cubic PbTiO3 (space group Pm-3m), started as Pm-3m; PBE; relative energy E_rel (reference: P4mm structure): 43.78 meV per atom
rhombohedral perovskite BaO3Ti; PBE (remark: doubtful: it includes the strain energy of another functional's geometry); relative energy E_rel (reference: P4mm structure): -1.70 meV per atom